Simulation summary

Crystal; Case; Method; Remark; Result
β-Si₃N₄(0001) with 6.0 × 10¹⁴ NH₂/cm² and 6.0 × 10¹⁴ NH/cm²; "etch step (*N)2(*NH)TiF + HCl(g) → (*N)2TiClF···*NH2 (HCl adding across the Ti-N back bond (to *NH); Ti in place of the reacting Si atom), computational cell spanning 1.50 nm² in the surface plane"; rev-vdW-DF2//r2SCAN+rVV10; not checked against measurements; energy of reaction (infinitely separated reactants to product) -0.77 eV
single Ir atom on bare low-quartz SiO₂(0001) whose surface is closed by siloxane bridges; -; r2SCAN+rVV10; -; "adatom–O bond length (shortest) at the most stable site 1.95 angstrom; vertical distance above the outermost atom of the clean surface, at the minimum-energy site 0.25 angstrom; Bader charge at the lowest-energy site -0.22 e; absolute Hirshfeld spin moment of the adatom at its most stable site 0.81 μ_B"